- V3Ru4Zn (R-3m), (11-20) surface, 10.5 Å film: GGA-PBEsol average DOS within approximately ±0.2 eV of the Fermi level 0.778 states/eV per atom
- tetragonal Ba2SmCu3O6 (#123), Cl_O (5-fold site), 1/24 substitution: GGA-PBEsol (remark: doubtful) total magnetization of the cell 19.44 μB
- tetragonal HfZrO4 (#109), neutral Zr_Hf, relative to the pure elements, supercell of 24 atoms: MACE-MPA-0 (machine-learned potential) formation energy E_f 0.60 eV
- CuBiO3, (001) film, about 13 Å thick (on the ordered crystal's own axes), with P for the outermost Bi: HSEsol+SOC electron affinity χ 6.58 eV
- trigonal RbScHgF6 (#149), O_F, x_O = 16.7%: GGA-PBEsol total magnetization of the cell 1 μB, largest atomic spin magnetic moment 0.795 μB
- cubic Ga4P3Bi (#215): GW (G₀W₀@r²SCAN) computed band-gap energy 0.66 eV
- monoclinic Cu2In2Sb (#12), Ni_Cu, 1/12 substitution: GGA-PBEsol average DOS within approximately ±0.4 eV of the Fermi level 0.388 states/eV per atom
- rhombohedral Hf3TiS8 (#166), freestanding sheet, layer count 2: r²SCAN+SOC ionisation energy 6.44 eV
- TiTaNbRu3 (P4mm), neutral Nb-on-Ta antisite, 24-atom cell: r²SCAN average DOS within approximately ±0.4 eV of the Fermi level 0.711 states/eV per atom
- MgPd4Sn2 (R-3m), (0001) surface, 7.2 Å film: GGA-PBEsol average DOS within approximately ±0.2 eV of the Fermi level 0.451 states/eV per atom
- rhombohedral ZrTiPt2Si2 (#160), (11-20) surface, 6.3-Å-thick slab: r²SCAN work function 4.01 eV
- tetragonal Y4ScAg5 (#123): r²SCAN E_form -0.33 eV per atom